DFT results

compound  symmetry  case  theory  remark  electron work function [eV]
Rb2TcCl2I4(110) surface  No. 12  6.1 Å thick  DFT (PBEsol)  -  5.2
Ti2RhSi2  P4/mbm  (100) surface, 9.1 Å film  hybrid DFT (HSE06)  -  4.2
Pt2AgGa2(100) surface  No. 127  3.7 Å thick  hybrid DFT (HSE06)  doubtful  4.8
HfPtPd2  -  (100)-oriented film, ~10 Å slab cut parallel to {110} of the tetragonal parent structure, with Cu occupying the outermost Pd sites  HISS  doubtful: this k-mesh is coarse for a metal  4.1
Ta4WSe10  -  niobium on the tantalum site (site 4 of 4) in a sheet, 1 in every 8 substituted  r2SCAN+SOC  -  5.4
PdS (palladium sulfide)  No. 131  (101) face, 15.1 Å thick  DFT (PBEsol)  -  5.5
Hf2Mo3Ge4(010) surface  No. 14  10.2 Å thick  DFT (PBEsol)  -  3.9
Ba2LaAu(110) surface  No. 99  8.3 Å thick  hybrid DFT (HSE06)  -  2.3
FeIr4Rh3(010) surface  No. 12  4.0 Å thick  DFT (PBEsol)  -  4.8
MnSi2 (manganese disilicide)  No. 139  (001) face, 3.7 Å thick  DFT (r2SCAN)  -  4.8
In3PAs2  P-3m1  (10-10) surface, 6.8 Å film  DFT (PBEsol)  -  4.6
FePt2Ni2(11-20) surface  No. 160  9.3 Å thick  DFT (PBEsol)  -  4.8
ordered W0.5Mo0.5GeSi(010) surface  No. 38  4.6 Å thick  hybrid DFT (HSE06)  -  4.5
Mg3Pd2In(110) surface  No. 123  4.4 Å thick  HISS  -  3.9
V2WMo2(0001) surface  No. 166  17.7 Å thick  r2SCAN+SOC  -  3.9
WCr2  I4/mmm  (001) surface, 8.8 Å film  DFT (r2SCAN)  doubtful  4.1
SrLaAgIn(110) surface  No. 216  5.5 Å thick  HSEsol+SOC  -  3.0
Sc5Ag4In  P4/mmm  (110) surface, 7.2 Å film  DFT (r2SCAN)  -  3.7
BaMg2Ag2Ga2(11-20) surface  No. 166  11.3 Å thick  DFT (r2SCAN)  -  3.7
RuCo2GeSi2(110) surface  No. 99  4.1 Å thick  hybrid DFT (HSE06)  doubtful  4.6
Sc2HfIn3(101) surface  No. 123  12.2 Å thick  hybrid DFT (HSE06)  -  3.6
NbVMn2  -  (110) film, about 10 Å thick  DFT (PBEsol)  -  4.6
Sc6S5(110) surface  No. 12  5.2 Å thick  DFT (LDA)  -  3.0
WCo4Al(10-10) surface  No. 164  4.0 Å thick  DFT (PBEsol)  -  4.5
TiSnSe4  No. 12  two-dimensional crystal, 4L  r2SCAN+D3(BJ)  -  6.0
AgIn5(010) surface  No. 65  6.5 Å thick  DFT (r2SCAN)  doubtful  4.3
Zr4RhGe  I422  (100) surface, 6.5 Å film  HISS+SOC  -  3.1
AuZn  P213  (001) surface, 10.0 Å film  HISS+SOC  -  4.7
Ti4FeRh  P4/mmm  (110) surface, 6.4 Å film  hybrid DFT (HSE06)  -  4.1
Sc4PdGa3(110) surface  No. 123  11.7 Å thick  DFT (r2SCAN)  -  3.9
Sr2RuCuO6(100) surface  No. 87  10.5 Å thick  DFT (PBEsol)  -  5.1
Pt3Ag(11-20) surface  No. 166  4.1 Å thick  v2-sregTM  -  5.0